Calculated properties

formula, symmetry, method, ρ_calc [g/cm3], cohesive energy per atom [eV per atom]
Cs2CoCrO4 (cesium cobalt chromium oxide), "I-4, No. 82", r²SCAN+rVV10, 5.23, 4.54